Within r2SCAN meta-GGA, orthorhombic NaAlH<sub>3</sub> [Imm2] is found to have a distance between the nearest aluminum and hydrogen atoms of 1.64 Å and a distance between the nearest sodium and hydrogen atoms of 2.27 Å.

monoclinic Rh<sub>5</sub>CuIn<sub>6</sub> [P2/m] was studied in r2SCAN meta-GGA, where its distance between the nearest rhodium and indium atoms equals 2.75 Å and its distance between the nearest copper and indium atoms equals 2.78 Å.

tetragonal MgGa<sub>2</sub>Te<sub>4</sub> [I-42m] was studied in r2SCAN+rVV10, where its distance between the nearest gallium and tellurium atoms equals 2.65 Å and its distance between the nearest magnesium and tellurium atoms equals 2.77 Å.

Within r2SCAN meta-GGA, orthorhombic Ca<sub>2</sub>LaGa<sub>4</sub> [Immm] is found to have a shortest Ga–Ga distance of 2.49 Å, a distance between the nearest calcium and gallium atoms of 3.14 Å and a distance between the nearest lanthanum and gallium atoms of 3.33 Å.

tetragonal Lu<sub>3</sub>Al<sub>2</sub> [P4<sub>2</sub>/mnm] was studied in r2SCAN meta-GGA, where its shortest Al–Al distance equals 2.71 Å and its distance between the nearest lutetium and aluminum atoms equals 2.98 Å.

tetragonal La<sub>2</sub>Pd<sub>4</sub>As<sub>3</sub>Te [P-4m2] was studied in r2SCAN meta-GGA, where its distance between the nearest palladium and arsenic atoms equals 2.46 Å, its distance between the nearest palladium and tellurium atoms equals 2.63 Å and its distance between the nearest lanthanum and palladium atoms equals 3.28 Å.

Ca3NiPd8 [R-3m] was studied in r2SCAN meta-GGA, where its distance between the nearest nickel and palladium atoms equals 2.56 Å, its shortest Pd–Pd distance equals 2.68 Å and its distance between the nearest calcium and palladium atoms equals 3.01 Å.

Sc3Hf [Pmm2] was studied in r2SCAN meta-GGA, where its distance between the nearest scandium and hafnium atoms equals 3.18 Å and its shortest Sc–Sc distance equals 3.20 Å.

Within r2SCAN meta-GGA, tetragonal Sc<sub>2</sub>TaRu<sub>3</sub> [P4/mmm] is found to have a distance between the nearest tantalum and ruthenium atoms of 2.70 Å and a distance between the nearest scandium and ruthenium atoms of 2.74 Å.

Within r2SCAN+rVV10, triclinic Cs<sub>2</sub>HgZn<sub>2</sub>Cl<sub>6</sub> [P-1] is found to have a distance between the nearest zinc and chlorine atoms of 2.21 Å, a distance between the nearest cesium and chlorine atoms of 3.44 Å and a distance between the nearest mercury and chlorine atoms of 3.48 Å.

trigonal Ti<sub>4</sub>In<sub>2</sub>ON [P-3m1] was studied in r2SCAN meta-GGA, where its distance between the nearest titanium and nitrogen atoms equals 2.09 Å, its distance between the nearest titanium and oxygen atoms equals 2.13 Å and its distance between the nearest titanium and indium atoms equals 2.94 Å.

Within r2SCAN+rVV10, triclinic C<sub>26</sub>H<sub>20</sub>Eu<sub>2</sub>N<sub>4</sub>O<sub>18</sub> [P-1] is found to have a distance between the nearest hydrogen and oxygen atoms of 0.98 Å, a distance between the nearest hydrogen and carbon atoms of 1.08 Å, a distance between the nearest carbon and oxygen atoms of 1.25 Å, a distance between the nearest nitrogen and oxygen atoms of 1.30 Å, a shortest C–C distance of 1.38 Å and a distance between the nearest europium and oxygen atoms of 2.36 Å.